At the r²SCAN+rVV10 level, H2O adsorbed on a full inhibitor layer of aniline (bound by aniline + OH* → C6H6N* + H2O; 3.6 per nm²) on (0001) surface of wurtzite CoO bearing 5.7 bridging OH groups per square nanometre, representing cobalt native oxide (1.40 nm² periodic slab model) (remark: includes a rearrangement of the surface) shows a shortest oxygen–cobalt distance, from the molecule to the surface of 2.01 Å, a shortest hydrogen–oxygen distance, from the molecule to the surface of 1.64 Å, a shortest hydrogen–nitrogen distance, from the molecule to the surface of 1.80 Å, a maximum adsorption-induced O–H bond stretching in the molecule of 4 % and a q$_{Bader}$ of the adsorbed molecule of 0.00 e.
According to r²SCAN+rVV10, MoO2Cl2 adsorbed on a full inhibitor layer of (dimethylamino)trimethylsilane (bound by SiMe3(NMe2) → SiC5H14N* + ½ H2; 2.0 per nm²), less one molecule per cell, on bare Co(0001) slab (1.47 nm² periodic slab model) has a shortest oxygen–cobalt distance, from the molecule to the surface of 1.99 Å, a shortest molybdenum–cobalt distance, from the molecule to the surface of 2.38 Å, a Mo height of the precursor above the pristine layer's top heavy atom of -3.1 Å and a q$_{Bader}$ of the adsorbed molecule of -1.45 e.